DFT results

| Compound | Case | Functional | Remark | Result |
|---|---|---|---|---|
| ZrO₂ (polar orthorhombic Pca2₁) doped with In on 6.25% of the cation sublattice and charge-balanced by vacancies on 1.56% of O sites | (111)-oriented film at 0% biaxial strain, single Zr₃₀In₂O₆₃ special quasirandom structure | r2SCAN+rVV10 | - | mean Born charge of indium 3.66 e; mean Born charge of zirconium 5.34 e; mean Born charge of oxygen -2.66 e |
| HfO₂ (polar orthorhombic Pca2₁) doped with In on 6.25% of the cation sublattice and charge-balanced by vacancies on 1.56% of O sites | (001)-oriented film at +2% biaxial strain, single Hf₃₀In₂O₆₃ special quasirandom structure | r2SCAN+rVV10 | - | mean Born charge of indium 3.61 e; mean Born charge of hafnium 5.16 e; mean Born charge of oxygen -2.57 e |
| tetragonal (P42/nmc) ZrO2 with In on 3.12% of the cation sites and Ta on 3.12% of the cation sites | stress-free, one quasi-random Zr30InTaO64 cell | r2SCAN+rVV10 | - | mean Born charge of indium 3.65 e; mean Born charge of zirconium 5.45 e; mean Born charge of tantalum 6.22 e; mean Born charge of oxygen -2.71 e |
| HfO₂ (polar orthorhombic, No. 29) doped with In and Nb on 12.5% and 12.5% of the cation sites respectively | stress-free, Hf₂₄In₄Nb₄O₆₄ SQS supercell, one configuration | r2SCAN+rVV10 | - | mean Born charge of indium 3.67 e; mean Born charge of hafnium 5.25 e; mean Born charge of niobium 6.19 e; mean Born charge of oxygen -2.59 e |
| tetragonal P42/nmc Hf₀.₅Zr₀.₅O₂ with In and Nb substituting 12.5% and 12.5% of the cations, respectively | stress-free, Hf₁₂Zr₁₂In₄Nb₄O₆₄ SQS supercell, one configuration | r2SCAN+rVV10 | the cell is held, and may deform if free | mean Born charge of indium 3.64 e; mean Born charge of hafnium 5.34 e; mean Born charge of zirconium 5.42 e; mean Born charge of niobium 6.07 e; mean Born charge of oxygen -2.62 e |
| HfO₂:In,Nb (3.12 and 3.12 cat%, respectively) in the monoclinic P21/c phase | stress-free, Hf₃₀InNbO₆₄ SQS supercell, one configuration | r2SCAN+rVV10 | - | mean Born charge of indium 3.66 e; mean Born charge of hafnium 5.15 e; mean Born charge of niobium 6.12 e; mean Born charge of oxygen -2.57 e |
| HfO₂:In,Ta (6.25 and 6.25 cat%, respectively) in the monoclinic P21/c phase | stress-free, Hf₂₈In₂Ta₂O₆₄ SQS supercell, one configuration | r2SCAN+rVV10 | - | mean Born charge of indium 3.66 e; mean Born charge of hafnium 5.15 e; mean Born charge of tantalum 6.21 e; mean Born charge of oxygen -2.56 e |